DFT results

InAuPdZr in No. 216; TM; ΔHf: -0.61 eV atom⁻¹